First-principles data

Within rev-vdW-DF2, Al(iPr-amd)I adsorbed on Al/Cu-terminated η2-CuAl(001) (axes b < c < a) (iPr-amd: N,N'-diisopropylacetamidinate) is found to have an Al–N bond length in the adsorbate of 1.96 Å, a r_max(C–N), adsorbate-internal bonds of 1.58 Å and an Al–I bond length in the adsorbate of 2.56 Å.